Computed values

| compound | symmetry | case | functional | result |
|---|---|---|---|---|
| Ni2Ge | P-62m | neutral Ge vacancy (site 1 of 2), 27-atom cell | PBEsol | DOS within ~0.4 eV of EF 0.760 states/eV per atom |
| Ti2InS (titanium indium sulfide) | R3m, rhombohedral | - | PBEsol | DOS within ~0.4 eV of EF 0.722 states/eV per atom |
| Sc2Pt4AlSi3 (scandium platinum aluminum silicide) | P-4m2, tetragonal | - | HSE06 | DOS within ~0.4 eV of EF 0.395 states/eV per atom |
| Ta-W compound Ta15W | Pm-3m, cubic | - | PBEsol | DOS within ~0.4 eV of EF 1.221 states/eV per atom |
| Ti-Nb-Ru-Al compound Ti3Nb2Ru6Al | Pmm2, orthorhombic | Al_Nb^0 center (site 2 of 2), 24-site supercell | HSE06 | DOS within ~0.4 eV of EF 0.138 states/eV per atom |
| Ca2CuO3 (calcium copper oxide) | Immm, orthorhombic | - | mBEEF | DOS within ~0.4 eV of EF 0.123 states/eV per atom |
| ordered Zr1.75Ti0.25Co | Imma, orthorhombic | pair in the far arrangement | r²SCAN | DOS within ~0.4 eV of EF 1.060 states/eV per atom; pair association energy (negative favors association) 0.046 eV |
| La-Y-Ga compound LaY2Ga6 | P-31m, trigonal | Ge_Ga center, site fraction 1/18 | LDA | DOS within ~0.4 eV of EF 0.416 states/eV per atom |
| SrPdSb (strontium palladium antimonide) | P63/mmc, hexagonal | (11-20) slab, 4.5 Å slab | r²SCAN | DOS within ~0.4 eV of EF 0.759 states/eV per atom |
| A15 Nb3Sn | Pm-3n | - | rVV10 | DOS within ~0.4 eV of EF 1.183 states/eV per atom |
| MoRu5 | Amm2 | W substituting for Mo, 1 in 6 | PBEsol | DOS within ~0.4 eV of EF 0.855 states/eV per atom |
| Ta2Mn3Ge (tantalum manganese germanide) | R-3m, rhombohedral | - | MGGAC | DOS within ~0.4 eV of EF 0.696 states/eV per atom; spin polarisation near the Fermi level 2.46 %; maximum site-projected spin moment 2.314 μB |
| Hf4Zr3N8 (hafnium zirconium nitride) | C2/m, monoclinic | W_Zr center (site 2 of 2), site fraction 1/6 | rev-vdW-DF2 | DOS within ~0.4 eV of EF 0.241 states/eV per atom |
| Hf-Nb-Al compound Hf2NbAl | Cmcm, orthorhombic | Nb_Hf^0 center, 32-site supercell | SOGGA11 | DOS within ~0.4 eV of EF 0.928 states/eV per atom |
| La-Pt-Al compound La2PtAl3 | R-3m, rhombohedral | - | r²SCAN | DOS within ~0.4 eV of EF 0.535 states/eV per atom |
| SrIr2In9 | P6/mmm | neutral Ir vacancy, 36-atom cell | HSE06 | DOS within ~0.4 eV of EF 0.282 states/eV per atom |
| La2Ni2AsP | P-6m2 | neutral Ni vacancy (next to 3 P), 24-atom cell | r²SCAN | DOS within ~0.4 eV of EF 0.482 states/eV per atom |
| Au-Ag compound Au2Ag | Pnma, orthorhombic | - | LDA | DOS within ~0.4 eV of EF 0.279 states/eV per atom |
| SrCuP (strontium copper phosphide) | P63/mmc, hexagonal | Sn_P center, site fraction 1/8 | PBEsol | DOS within ~0.4 eV of EF 0.190 states/eV per atom |
| Sr3Zn8Ga3 | P-1 | neutral Zn interstitial, 28-atom cell | vdW-DF-cx | DOS within ~0.4 eV of EF 0.392 states/eV per atom |
| NbMoAlC (niobium molybdenum aluminum carbide) | P63mc, hexagonal | Ti_Mo center, site fraction 1/8 | PBEsol | DOS within ~0.4 eV of EF 0.427 states/eV per atom |
| Mg4RhNi | I422 | neutral Ni-on-Mg antisite, 24-atom cell | HSEsol | DOS within ~0.4 eV of EF 0.374 states/eV per atom |
| CaAl3Ge (calcium aluminum germanide) | P1, triclinic | - | MS-B86bl | DOS within ~0.4 eV of EF 0.393 states/eV per atom |
| Mn-Co-In compound MnCo2In | Fm-3m, cubic | - | PBEsol | DOS within ~0.4 eV of EF 0.959 states/eV per atom; spin polarisation near the Fermi level 22.65 %; maximum site-projected spin moment 2.885 μB; magnetocrystalline anisotropy energy (MAE, easy axis positive) 0.000 meV atom⁻¹; MAE per unit volume (positive for easy-axis anisotropy) 0.000 MJ/m³; orbital part of the moment on the most strongly magnetic element 0.022 μB |